Calculations on ordered Mg0.25Cd0.5Hg0.25Te (space group No. 6) with HSE yield a unit-cell edge length a of 7.988 Å, a unit cell dimension b of 4.635 Å and a lattice constant c of 8.000 Å.
With GGA-PBEsol, we obtain for neutral Cu_Ti in Cu4TiTe4 (space group No. 121) (36-atom simulation cell, with respect to the elemental phases) an E_form of 2.73 eV.